Calculated properties

Q: What does transition-state theory on r2SCAN+rVV10 give for Mo(CO)6 adsorbed on a full inhibitor layer of trimethoxy(phenyl)silane (bound by SiPh(OMe)3 + H* → SiC8H11O2* + CH4O; 2.1 per nm²), less one molecule per cell, on amorphous SiO2 with 4.1 OH per nm² (1.45 nm² cell) (remark: not checked against measurements; one patch of a glass that a learned potential made; the reference layer relaxed to a lower form; the slab has a lower form; with estimated vibrations)?
A: The Arrhenius activation energy of molecular desorption (250 °C) is 0.62 eV, the log10 of the prefactor of molecular desorption in s⁻¹ (250 °C) is 16.4, the log10 of the rate constant of molecular desorption in s⁻¹ (150 °C) is 9.0, the log10 of the rate constant of molecular desorption in s⁻¹ (250 °C) is 10.4 and the log10 of the rate constant of molecular desorption in s⁻¹ (350 °C) is 11.4.